Calculated properties

1. TiMgN<sub>2</sub> [P3m1], at 12 GPa: PBEsol harmonic average of the effective mass of holes over crystal directions 0.587 m_0